Simulation summary

tetragonal Mg2Cd3Se5 [I-4m2], Se-site Bi (site 1 of 3), 1 out of 25 by mBEEF (remark: doubtful: it includes the strain energy of another functional's geometry) => energy of substitution 2.86 eV
AlSiCN [P3m1], (11-20) surface, 7.7 Å film by DFT-HSE06 => ionisation energy 5.69 eV
orthorhombic Sc3HfZr2Ir6 [Cmmm] by DFT (LDA) (remark: doubtful: it includes the strain energy of another functional's geometry) => formation enthalpy -0.94 eV/atom
orthorhombic Ir5Pt [Cmmm], (010) surface, film thickness 5.8 Å by DFT-HSE06 => calculated electronic band gap 0.00 eV
cubic TaRuFeAl [F-43m], Fe-site Co, 1 out of 8 by r2SCAN+rVV10 => M_tot per cell 1 μB, largest atomic spin magnetic moment 1.103 μB
monoclinic InGaS2 [Cm] by r2SCAN+D3(BJ) (remark: doubtful: it relaxed to a cell whose proportions differ from the given one's by over 8%) => directionally averaged hole effective mass (harmonic mean) 0.453 m0
trirutile Ta2VO6, Ta-site Co, 1 out of 8 by DFT-PBEsol (remark: not the ground state) => M_tot per cell 10 μB, largest atomic spin magnetic moment 1.670 μB
tetragonal Ti4TaRu5 [P4/mmm], (110) surface, film thickness 8.7 Å by r2SCAN+SOC => vacuum work function 4.61 eV
cubic CaAuAgIn [F-43m], neutral Ca vacancy, 32-atom simulation cell by DFT-r2SCAN => mean outward displacement of first-shell atoms from the defect site -0.554 Å, largest host-atom relaxation distance 1.174 Å
trigonal MgCd7SSe7 [P3m1], Cd-site Ga (site 6 of 7), 1 out of 21 by optPBE-vdW (remark: doubtful: it includes the strain energy of another functional's geometry) => energy of substitution 0.69 eV
monoclinic BiSb3Te6 [C2], Te-site Cl (site 3 of 6), 1 out of 18 by DFT-PBEsol (remark: doubtful: the cells may differ in a second way, such as a distortion that only some of them made, so their differences needn't come from the stated change) => density of states within about 0.4 eV of the Fermi energy 0.535 states/eV per atom
wurtzite MgTe [P63mc], Cr substituting for Mg, 1 in 18 by DFT-HSE06 => calculated maximum bandgap in the neighbourhood of the Fermi energy 1.664 eV, calculated E_gap (HOMO-LUMO) 1.664 eV, M_tot per cell 4 μB, largest atomic spin magnetic moment 3.787 μB; vs measured: undoped MgTe (β, wurtzite, P63mc): band gap 3.49 eV (direct)
hexagonal TaW2MoN4 [P-6m2], (11-20) surface, film thickness 7.1 Å by DFT-r2SCAN => vacuum work function 4.30 eV
tetragonal YMn2Si2 [I4/mmm], (100) surface, film thickness 3.8 Å by DFT-PBEsol => vacuum work function 4.34 eV
MoRuAl4 [Cmmm] by DFT (LDA) (remark: doubtful: it includes the strain energy of another functional's geometry) => formation enthalpy -0.34 eV/atom
monoclinic HfZrSe2Te2 [Pm], two-dimensional (2D) nanosheet, 4-layer slab by DFT-r2SCAN (remark: doubtful) => ionisation energy 5.04 eV
hexagonal CaMgAl [P-62m] by DFT-PBEsol => calculated electronic band gap 0.00 eV
hexagonal BaCuAs [P63/mmc], neutral Ba vacancy, 24-atom simulation cell by HSE12s (remark: doubtful) => density of states within about 0.4 eV of the Fermi energy 0.283 states/eV per atom
Mo6Ni7 [R-3m], (10-11) surface, 4.0 Å film by DFT-r2SCAN => surface energy γ 2.85 J/m^2
IrPt2Al3 [I4/mmm], neutral Ir-on-Pt antisite (next to 8 Al and 4 Ir), 24-atom cell, from the pure elements by r2SCAN+D3(BJ)+SOC (remark: doubtful: it includes the strain energy of another functional's geometry) => energy of formation 0.04 eV
trigonal Rb2NaMnH6 [P-3m1], (11-20) surface, film thickness 5.9 Å by HISS => net magnetization 0.20 μB/atom
tetragonal TiTa [P4/nmm], (100) surface, film thickness 8.2 Å by DFT-r2SCAN => density of states within about 0.2 eV of the Fermi energy 1.300 states/eV per atom
Li2Ba2SbBi [P-6m2] by TASK => conduction-band effective mass 0.41 m0
orthorhombic Ta2NbMoB4 [Amm2] by DFT-r2SCAN => density of states within about 0.4 eV of the Fermi energy 0.301 states/eV per atom